Calculated properties

Formula & Space group & System & Method & Remark & Result \\
\hline
a-InGaZnO (In:Ga:Zn = 10:1:1) & - & O atom (bonded to 3 In at 2.05 to 2.12 Å), defect-free, melt-quenched sample 6 & LAK on r²SCAN geometries & such values missed their lab check; a learned potential made the glass & quadrupole coupling C_Q of ¹⁷O 4.08 MHz \\
beta-Si$_3$N$_4$ & - & C–vacancy defect pair (C$_{\mathrm{N}}$–V$_{\mathrm{N}}$), on N bonded to 3 Si at 1.74 Å on average and N bonded to 3 Si at 1.74 Å on average, magnetization 0 μB per cell at charge -2 and 1 μB per cell at charge -3 & HSE & the pair isn't bound at some charges & mass-weighted displacement ΔQ between the charge states (-2/-3) 1.43 amu^½ Å; largest displacement of an atom between the charge states (-2/-3) 0.16 Å \\
wet chemical oxidation of the In-As bond in InAs (cluster model In(OH)$_2$(H$_2$O)-AsH$_2$) by aqueous H$_2$O$_2$ & - & multi-step oxidation in 1 M etchant, no added explicit water molecules & LC-ωPBE-D3(BJ)/SMD//B3LYP-D4 & this method missed its lab check; B3LYP-D4 and ωB97M-V disagree, so the saddle may be misplaced; the metal has fewer neighbors than in many solids, so may react far more easily than its film; the metal may hold too few waters; ωB97M-V's barriers on metals are below measured ones & Gibbs energy barrier at 25 °C (largest rise from the reactants or any minimum reached first) 145.7 kJ/mol; log10 of the Eyring rate per bond in s⁻¹ (25 °C, 1 mol/L of etchant) -12.7 \\
gaseous InCl2(NHtBu) & - & name: (tert-butylamido)dichloroindium & G0W0@ωB97X-D3(BJ)//ωB97X-D3(BJ) & not checked against measurements & binding energy of occupied level 20 (counted from the highest, with levels of like energy grouped) 25.9 eV; binding energy of occupied level 21 (counted from the highest, with levels of like energy grouped) 25.9 eV; binding energy of occupied level 22 (counted from the highest, with levels of like energy grouped) 27.8 eV \\
non-crystalline Ga-Zn oxide of metal composition Ga:Zn = 5:1 & - & O atom (bonded to 3 Ga; to 3 Ga and 1 Zn without the defect; 2.77 Å from the defect) at an O vacancy with one H 3.9 Å away (charge +1; as H on metal; the missing O was bonded to 3 Ga; the metals nearest to the vacant site are Ga at 1.8 Å, Ga at 2.1 Å, Ga at 2.4 Å, Ga at 2.9 Å and Ga at 3.2 Å) & LAK on r²SCAN geometries & such values missed their lab check; a learned potential made the glass & quadrupole coupling C_Q of ¹⁷O 3.99 MHz \\
RuSi & Pm-3m, #221 & Br bound to the Ru vacancy & PBEsol on rescaled r²SCAN geometries & not checked against measurements; the small cell strains the interstitial, raising its energy & log10 of the vacancies per host atom needed to trap half of the Br (100 °C) -74.0; log10 of the vacancies per host atom needed to trap half of the Br (400 °C) -41.1; log10 of the vacancies per host atom needed to trap half of the Br (800 °C) -25.9 \\
clean (111)-oriented Cu$_2$O surface & - & C atom (bonded to 3 H and Si; one of 3 alike) of intact adsorbed SiMe3Cl, surface concentration Γ = 0.81 nm⁻² & PBEsol ΔSCF on r²SCAN+rVV10 geometries & not checked against measurements; another termination may be more stable; the surface is metastable, as it has a lower form; includes a rearrangement of the slab; at best metastable, as a reacted form is lower & core-level C 1s binding-energy shift (relative to C bonded to 3 H and Si in gaseous SiMe3Cl) -0.42 eV \\
[Co(C$_4$H$_3$O$_6$)(H$_2$O)$_3$] (solvent: water) & - & octahedral, singlet, ligand bound by 1 alcohol O and 2 carboxyl O, protonated at alcohol O; ligand, in any protonation state: L-tartrate & B3LYP-D4/C-PCM with no outer waters & - & O-H bond length of the most positive H 0.974 Å; zero-point energy 416.3 kJ/mol; coordination number of Co 6 \\